{"compound": "a-InGaZnO4", "system": "In atom (bonded to 5 O and 1 H; to 5 O without the defect; 1.97 Å from the defect) at interstitial H (charge -1; as H on metal; nearest metals Ga at 1.8 Å, In at 2.0 Å, Ga at 2.9 Å, In at 2.9 Å and In at 3.0 Å)", "method": "LAK on r²SCAN geometries", "remark": "such values missed their lab check, which had only other elements; a learned potential made the glass; usually not the lowest form at this charge", "¹¹⁵In nuclear quadrupole coupling constant (C_Q) [MHz]": -222}